Task: estimate the HSE06-D3(BJ)//r2SCAN+rVV10 result for the reaction Al* + 3 F* + 2 Al(CH3)3(g) → Al vacancy + 3 AlF(CH3)2(g) at a top Al atom (originally bonded to 3 O and 3 F) on fluorinated alpha-Al2O3(0001), 15.3 F/nm² (1.37 nm² cell) (remark: r2SCAN+rVV10 missed its lab check on which materials etch).
Answer: overall reaction energy per atom removed 4.06 eV

Task: estimate the ωB97M-V//r2SCAN+rVV10 result for the etch reaction PbF2(s) + 2 Hhfac(g) → Pb(hfac)2(g) + 2 HF(g) of PbF2 bulk phase [Fm-3m] (remark: only r2SCAN+rVV10 has a lab check's verdict).
Answer: overall reaction energy per atom removed 1.64 eV

Q: What does ωB97M-V//r2SCAN+rVV10 give for the reaction In* + 3 F* + 3 HBr(g) → In vacancy + InBr3(g) + 3 HF(g) at a top In atom (originally bonded to 3 O and 3 F) on fluorinated bixbyite In2O3(111) with 3.4 F/nm² (1.78 nm² cell) (remark: r2SCAN+rVV10 missed its lab check on which materials etch)?
A: The overall reaction energy per atom removed is 4.12 eV.

Q: What does rev-vdW-DF2//r2SCAN+rVV10 give for the reaction Hf* + 4 F* + 2 Hacac(g) → Hf vacancy + HfF2(acac)2(g) + 2 HF(g) at a top Hf atom (originally bonded to 5 F and 1 O) on a-HfO2 surface, F surface density 6.7 nm⁻² (1.19 nm² cell) (remark: r2SCAN+rVV10 missed its lab check on which materials etch; one patch of a glass that a learned potential made; the surface is metastable, as it has a lower form)?
A: The overall reaction energy per atom removed is 3.05 eV.

Task: estimate the r2SCAN+rVV10 result for the etch reaction ZrF4(s) + 4 HCOOH(g) → Zr(HCOO)4(g) + 4 HF(g) of ZrF4 bulk phase [C2/c].
Answer: overall reaction energy per atom removed 3.32 eV

Task: estimate the RPBE//r2SCAN+rVV10 result for the reaction Al* + 3 F* + 2 Hhfac(g) → Al vacancy + AlF(hfac)2(g) + 2 HF(g) at a top Al atom (originally bonded to 5 F) on glassy AlF3 (1.39 nm² cell) (remark: r2SCAN+rVV10 missed its lab check on which materials etch; one site of one small amorphous model).
Answer: overall reaction energy per atom removed 1.97 eV

Q: What does ωB97M-V//r2SCAN+rVV10 give for the reaction In* + 3 F* + Zn(C2H5)2(g) → In vacancy + InF2(C2H5)(g) + ZnF(C2H5)(g) at a top In atom (originally bonded to 6 F) on (01-12) InF3 (1.17 nm² cell) (remark: r2SCAN+rVV10 missed its lab check on which materials etch)?
A: The overall reaction energy per atom removed is 4.03 eV.

Q: What does RPBE//r2SCAN+rVV10 give for the reaction Hf* + 4 F* + pyridine(g) → HfF4(py)(g) (py = pyridine) at the added Hf atom (originally bonded to 6 F) on HfF4(100) carrying one additional HfF4 formula unit (1.52 nm² cell) (remark: not checked against measurements)?
A: The overall reaction energy per atom removed is -0.82 eV.

Task: estimate the r2SCAN+rVV10 result for the etch reaction NiO(s) + 2 HCl(g) + 2 NMe3(g) → NiCl2(NMe3)2(g) + H2O(g) of NiO bulk phase [Fm-3m].
Answer: overall reaction energy per atom removed -1.61 eV

Q: What does RPBE//r2SCAN+rVV10 give for the reaction Ni* + 2 Cl* + 2 Hdmae(g) → Ni vacancy + Ni(dmae)2(g) + 2 HCl(g) (dmae = 2-dimethylaminoethoxide) at a top Ni atom (originally bonded to 5 Cl) on (10-14) NiCl2 (1.44 nm² cell) (remark: r2SCAN+rVV10 missed its lab check on which materials etch; another spin state is close in energy)?
A: The overall reaction energy per atom removed is 1.76 eV.

Task: estimate the r2SCAN+rVV10 result for the etch reaction Co(s) + 2 Htfac(g) → Co(tfac)2(g) + H2(g) (tfac = trifluoroacetylacetonate) of bulk Co crystal [P63/mmc] (remark: another spin state is close in energy).
Answer: overall reaction energy per atom removed 0.25 eV

Task: estimate the ωB97M-V//r2SCAN+rVV10 result for the reaction Ga* + 3 F* + SiCl4(g) → Ga vacancy + GaF2Cl(g) + SiFCl3(g) at a top Ga atom (originally bonded to 6 F) on GaF3(01-12) surface at a six-coordinate site (2.01 nm² cell) (remark: r2SCAN+rVV10 missed its lab check on which materials etch).
Answer: overall reaction energy per atom removed 3.44 eV

Q: What does ωB97M-V//r2SCAN+rVV10 give for the reaction Ti* + 4 HCOOH(g) → Ti vacancy holding 4 H + Ti(HCOO)4(g) at a top Ti atom (originally bonded to 5 O) on bare anatase TiO2(101) (1.55 nm² cell) (remark: r2SCAN+rVV10 missed its lab check on which materials etch; the last uptake includes an O atom's return to its site)?
A: The overall reaction energy per atom removed is -0.54 eV.

Task: estimate the ωB97M-V//r2SCAN+rVV10 result for the reaction Zr* + 4 F* + 3 Sn(acac)2(g) → Zr vacancy + ZrF(acac)3(g) + 3 SnF(acac)(g) at a top Zr atom (originally bonded to 6 F) on β-ZrF4(-111) surface (1.80 nm² cell) (remark: r2SCAN+rVV10 missed its lab check on which materials etch).
Answer: overall reaction energy per atom removed 1.89 eV

Q: What does ωB97M-V//r2SCAN+rVV10 give for the reaction Mg* + 2 F* + SiBr4(g) → Mg vacancy + MgFBr(g) + SiFBr3(g) at a top Mg atom (originally bonded to 5 F) on (110) MgF2 (1.58 nm² cell) (remark: r2SCAN+rVV10 missed its lab check on which materials etch)?
A: The overall reaction energy per atom removed is 5.11 eV.

Q: What does RPBE//r2SCAN+rVV10 give for the etch reaction Ni(s) + 2 PF3(g) → Ni(PF3)2(g) of bulk Ni crystal [Fm-3m] (remark: only r2SCAN+rVV10 has a lab check's verdict)?
A: The overall reaction energy per atom removed is 0.86 eV.

Task: estimate the HSE06-D3(BJ)//r2SCAN+rVV10 result for the reaction Y* + 3 Hhfac(g) → Y vacancy holding 3 H + Y(hfac)3(g) at a top Y atom (originally bonded to 5 O) on bare bixbyite-type Y2O3(111) (1.94 nm² cell) (remark: r2SCAN+rVV10 missed its lab check on which materials etch).
Answer: overall reaction energy per atom removed -1.96 eV

Task: estimate the RPBE//r2SCAN+rVV10 result for the reaction Mg* + 2 Cl* + 2 HI(g) → Mg vacancy + MgI2(g) + 2 HCl(g) at a top Mg atom (originally bonded to 5 Cl) on (10-14) MgCl2 (1.56 nm² cell) (remark: r2SCAN+rVV10 missed its lab check on which materials etch).
Answer: overall reaction energy per atom removed 1.85 eV

Q: What does r2SCAN+rVV10 give for the reaction Co* + 2 Cl* + H(Me2amd)(g) → Co vacancy + CoCl(Me2amd)(g) + HCl(g) (Me2amd = N,N'-dimethylacetamidinate) at a top Co atom (originally bonded to 5 Cl) on CoCl2(10-14) (1.49 nm² cell) (remark: this method missed its lab check on which materials etch)?
A: The overall reaction energy per atom removed is 2.94 eV.

Q: What does r2SCAN+rVV10 give for the etch reaction ScF3(s) + 3 CH4(g) → Sc(CH3)3(g) + 3 HF(g) of ScF3 bulk phase [Pm-3m]?
A: The overall reaction energy per atom removed is 11.91 eV.

Q: What does ωB97M-V//r2SCAN+rVV10 give for the reaction Zn* + 2 F* + 2 CH3SH(g) → Zn vacancy + Zn(SCH3)2(g) + 2 HF(g) at a top Zn atom (originally bonded to 4 F and 1 O) on fluorinated wurtzite ZnO(10-10), with 11.9 F per nm² (1.34 nm² cell) (remark: r2SCAN+rVV10 missed its lab check on which materials etch; the surface is metastable, as it has a lower form)?
A: The overall reaction energy per atom removed is 2.31 eV.

Task: estimate the rev-vdW-DF2//r2SCAN+rVV10 result for the etch reaction SnF4(s) + 2 HNMe2(g) → SnF2(NMe2)2(g) + 2 HF(g) of SnF4 bulk phase [I4/mmm] (remark: only r2SCAN+rVV10 has a lab check's verdict).
Answer: overall reaction energy per atom removed 2.17 eV

Task: estimate the rev-vdW-DF2//r2SCAN+rVV10 result for the reaction Ir* + 2 Hacac(g) → Ir(acac)2(g) + H2(g) at the added Ir atom (originally bonded to 3 Ir) on Ir(111) with a single adatom (1.59 nm² cell) (remark: not checked against measurements; its electronic state is in doubt).
Answer: overall reaction energy per atom removed 0.76 eV

Q: What does HSE06-D3(BJ)//r2SCAN+rVV10 give for the etch reaction LaF3(s) + Hhfac(g) → LaF2(hfac)(g) + HF(g) of LaF3 bulk phase [P-3c1] (remark: only r2SCAN+rVV10 has a lab check's verdict)?
A: The overall reaction energy per atom removed is 3.83 eV.

Task: estimate the HSE06-D3(BJ)//r2SCAN+rVV10 result for the reaction Li* + F* + Sn(acac)2(g) → Li vacancy + Li(acac)(g) + SnF(acac)(g) at a top Li atom (originally bonded to 5 F) on LiF(100) (1.18 nm² cell) (remark: r2SCAN+rVV10 missed its lab check on which materials etch).
Answer: overall reaction energy per atom removed 3.23 eV

Task: estimate the rev-vdW-DF2//r2SCAN+rVV10 result for the reaction Ca* + 2 F* + Sn(acac)2(g) → Ca vacancy + CaF(acac)(g) + SnF(acac)(g) at a top Ca atom (originally bonded to 7 F) on (111) CaF2 (1.52 nm² cell) (remark: r2SCAN+rVV10 missed its lab check on which materials etch).
Answer: overall reaction energy per atom removed 5.14 eV

Task: estimate the HSE06-D3(BJ)//r2SCAN+rVV10 result for the reaction Zr* + 4 F* + Ga(NMe2)3(g) → Zr vacancy + ZrF3(NMe2)(g) + GaF(NMe2)2(g) at a top Zr atom (originally bonded to already come out onto the surface, 6.4 Å from its site, and has 6 F) on ZrO2(-111) (monoclinic, fluorinated surface, 18.0 F/nm²) (in a rebuilt form of the surface, 1.33 nm² cell) (remark: r2SCAN+rVV10 missed its lab check on which materials etch; the surface has many rebuilt forms, and lower ones may exist; the surface is metastable, as it has a lower form).
Answer: overall reaction energy per atom removed 2.84 eV

Q: What does rev-vdW-DF2//r2SCAN+rVV10 give for the reaction Al* + 3 F* + 3 SiI4(g) → Al vacancy + AlI3(g) + 3 SiFI3(g) at a top Al atom (originally bonded to 4 F and 2 O) on glassy AlOF (in a rebuilt form of the surface, 1.39 nm² cell) (remark: r2SCAN+rVV10 missed its lab check on which materials etch; one site of one small amorphous model)?
A: The overall reaction energy per atom removed is 4.18 eV.